Q: What does PBEsol give for Fe_6 on clean β-Si3N4(0001) (lowest-energy structure found, unreacted with the surface) (remark: the same calculation in r2SCAN+rVV10 missed its lab check; an atom lies within the surface; its magnetic state differs between methods; the surface is metastable, as it has a lower form; the flat form isn't level)?
A: The E_(N−1) + E_1 − E_N (adsorbed clusters and isolated adatom) is -0.30 eV.